Calculated properties

PBE gives rutile-type silicon(IV) oxide (shear strain of +3.6% between the [001] and [100] directions) a lowest ω_opt(Γ) (< 0 if imaginary) of 222.0 cm^-1 and an average high-frequency dielectric constant of 3.472. Measurements on unstrained SiO2 (amorphous) find an electronic permittivity of 2.15 (high-frequency dielectric constant).